First-principles data

Calculations on B2 Br4 Cd1 Dy3 F1 H8 O2 [Pm, #6] with r2SCAN+rVV10 yield a volume of 14.5 Å³ per atom.
Calculations on Al2 Mn1 N4 Sn1 [I-4, #82] with DFT-r2SCAN yield a volume of 12.1 Å³ per atom.
With DFT-r2SCAN, we obtain for Cs2 F7 Ta1 [P1, #1] a volume of 19.4 Å³ per atom.
With r2SCAN+rVV10, we obtain for Hg4 Mg3 S13 Si3 [P-43n, #218] a volume of 25.9 Å³ per atom.
With DFT-r2SCAN, we obtain for Al1 Cu1 Y1 [P-62m, #189] a volume of 19.0 Å³ per atom.
With r2SCAN+D4, we obtain for Hf1 Po4 Te1 [Cmcm, #63] a volume of 36.8 Å³ per atom.
Calculations on B3 Ni1 Sc1 [R-3m, #166] with DFT-r2SCAN yield a volume of 9.3 Å³ per atom.
Calculations on NiTi7V7O24(PO4) [P1] with r2SCAN+U yield a volume of 12.1 Å³ per atom.